r2SCAN+rVV10 gives the band of the rock of CH3 bonded to N (the 2nd highest in wavenumber of 4 such; 2 modes per cell) at the reacting site after the step SiMe3(NMe2) → SiMe3* + NMe2* on clean hexagonal La2O3(0001) (1.2 nm² surface cell) (remark: not checked against measurements; the product may have lower forms) an out-of-plane IR intensity per cell of 4.8 km/mol.
r2SCAN with HSE06 band edges + a polaron self-interaction correction predicts that a substitutional barium impurity at the yttrium site in YAG (Y3Al5O12) [#230] (best-case growth conditions for incorporation, μ_Ba = -5.18 eV and μ_Y = -8.05 eV with the elemental standard states as zero) (remark: not checked against measurements) has an energy of formation for net charge 0 with the electron chemical potential at the VBM of 3.41 eV.
rev-vdW-DF2 predicts that the band of the antisymmetric deformation of CH3 bonded to C (mixed with the antisymmetric deformation of CH3 bonded to O; 4 modes per cell) at the reacting site after the step Si-H* + Hf(MeCp)2Me(OMe) → Si-Hf(MeCp)2(OMe)* + CH4 on Si(100)-(2×1), with one H on each dimer atom (1.2 nm² cell) (remark: the product may have lower forms) has a mean harmonic wavenumber weighted by IR intensity of 1442 cm^-1.
DFT-r2SCAN predicts that an extra Mg atom in amorphous SnO2 (Fermi level at mid-gap) (remark: not checked against measurements; a learned potential made the glass) has a lowest-energy charge state of 2 e.
DFT-r2SCAN gives a freestanding 0.4 nm (11-20) film of Ni2Al3 [#164] (2-layer slab at 300 K, current in the [1-100] direction) (remark: not checked against measurements) a width-normalised ballistic conductance for a chemical potential shift of -0.2 eV of 6.52 G₀/nm, a width-normalised ballistic conductance for a chemical potential shift of -0.1 eV of 6.54 G₀/nm, a width-normalised ballistic conductance for a chemical potential shift of +0.1 eV of 5.13 G₀/nm and a width-normalised ballistic conductance for a chemical potential shift of +0.2 eV of 4.69 G₀/nm.
HSE06 ΔSCF on r2SCAN+rVV10 geometries gives a surface Hf atom (bonded to 6 O, and to O of the adsorbate; 1.0 Å below the adsorbate-free surface's top heavy atom) beside the adsorbed product of the step O-H* + O-MoO2Cl* → (O)2MoO2* + HCl (earlier: MoO2Cl2 binds at O-H and loses Cl as HCl) on hydroxylated monoclinic HfO2(001) surface (7.6 bridging OH/nm²) (0.95 nm⁻² coverage) (remark: its lab check passed, but had no case like this; the product may have lower forms; less sure for a transition metal in a compound) a Hf 4f7/2 chemical shift referenced to the substrate's own Hf 4f7/2 line of -0.02 eV.
LDA on PBEsol geometries predicts that a random distribution of Ti on the Al sublattice of Al2Ti [#65] (defect concentration 9% on the Al sublattice, 6.2 per 100 sites overall, FM starting configuration) (remark: relaxed without spin) has a mean absolute local magnetic moment of 0.00 μB and a maximum absolute atomic magnetic moment of 0.01 μB.
transition-state theory on rev-vdW-DF2//r2SCAN+rVV10 gives the reaction O-H* + AlMe3 → O-AlMe2* + CH4 (first ligand exchange) on amorphous Al2O3 with 7.2 OH per nm² (1.11 nm² cell) (remark: r2SCAN+rVV10 missed its lab check on barriers; one patch of a glass that a learned potential made) a base-10 logarithm of the rate constant (s⁻¹) at 100 °C, with the adsorbed state as the initial state of 9.8, a base-10 logarithm of the rate constant (s⁻¹) at 200 °C, with the adsorbed state as the initial state of 10.4, a base-10 logarithm of the rate constant (s⁻¹) at 300 °C, with the adsorbed state as the initial state of 10.8 and a base-10 logarithm of the rate constant (s⁻¹) at 400 °C, with the adsorbed state as the initial state of 11.1.
TASK on r2SCAN geometries predicts that InAs (F-43m) with Sn on 6.25% of the As sites (1.1×10²¹ cm⁻³) (periodic array of neutral dopants, at the undoped r2SCAN+rVV10 lattice, no spin-orbit coupling) (remark: not checked against measurements) has a calculated undoped host band gap of 0.654 eV.
DFT-HSE06 predicts that interstitial O near the interface of amorphous HfO2 on amorphous InGaZn4O7 (0.1 Å into the amorphous HfO2 from interface 2, bonded to 1 O at charge +2, bonded to 2 Hf + 1 In at charge -2) (remark: one site in one model; a metastable level; the glass itself may hold the carrier; the defect moves or rebonds away from this site; not converged with the cell's size; its depth differs with its charge; this method missed its lab check) has a Fermi level above the amorphous InGaZn4O7 VBM at which charge states -1 and -2 have equal formation energy of 0.90 eV, an EC − Et (-1/-2, a-InGaZn4O7) of 1.57 eV, a Fermi level above the amorphous HfO2 VBM at which charge states -1 and -2 have equal formation energy of 0.91 eV and an EC − Et (-1/-2, a-HfO2) of 4.64 eV.
RPBE on r2SCAN+rVV10 geometries predicts that ferroelectric orthorhombic (Pca2_1) Hf0.5Zr0.5O2(111) sandwiched between short-circuited Ir(111) electrodes (6 cation planes thick, ordered alloy, fcc Ir strained to fit the film, abrupt single-domain model, polarization counted from cubic fluorite, with 1/2 O added for each outermost cation at its top interface, at the top electrode) (remark: the same calculation in r2SCAN+rVV10 missed its lab check; includes any change in the interface's bonding) has an n-type SBH difference between polarization states (away from minus toward the electrode) of 0.24 eV.
r2SCAN+rVV10 gives the band of the antisymmetric C-H stretch of CH3 bonded to N (the 2nd highest in wavenumber of 3 such; 2 modes per cell) at the reacting site before the step O-H* + (O)2Hf(NEtMe)2* → (O)3Hf(NEtMe)* + HNEtMe (earlier: Hf(NEtMe)4 binds at O-H and loses NEtMe as HNEtMe, then the grafted group loses NEtMe as HNEtMe to another O-H) on amorphous SiO2 surface with 4.1 OH groups per nm² (1.5 nm² surface cell) (remark: such values missed their lab check in r2SCAN+rVV10; one small patch, and a learned potential made the glass) a mean harmonic wavenumber weighted by IR intensity of 3043 cm^-1, an anharmonic frequency (Morse estimate) of 2910 cm^-1 and a harmonic frequency with H replaced by D of 2256 cm^-1.